Computed values

(111) face of germanium capped with hydrogen atoms, neutral S atom on Ge's site, surface supercell of 1.25 nm²
functional: HSE06-D3(BJ)//r²SCAN+rVV10
remark: r2SCAN+rVV10 missed its lab check
segregation energy from the eighth atomic layer to the top atomic layer, with that site's H gone to the gas as ½ H2 (negative if favourable): -1.16 eV